Simulation summary

compound & case & functional & remark & Arrhenius parameter E$_{a}$ of molecular desorption at 250 °C [eV] & common logarithm of k$_{des}$ in s⁻¹ for the molecularly adsorbed species leaving intact at 150 °C & common logarithm of k$_{des}$ in s⁻¹ for the molecularly adsorbed species leaving intact at 250 °C & common logarithm of k$_{des}$ in s⁻¹ for the molecularly adsorbed species leaving intact at 350 °C & common logarithm of k$_{des}$ in s⁻¹ for the molecularly adsorbed species leaving intact at 450 °C \\
\hline
methylated a-SiO$_{2}$ representing SiOCH, with surface densities of 2.8 nm⁻² for Si-CH$_{3}$ and 1.4 nm⁻² for OH & hydridodimethylaluminium adsorbed, 1.45 nm² supercell & transition-state theory on rev-vdW-DF2//r2SCAN+rVV10 & not checked against measurements; one patch of a glass that a learned potential made; the slab may have a lower form & 0.89 & 7.0 & 9.1 & 10.5 & 11.4 \\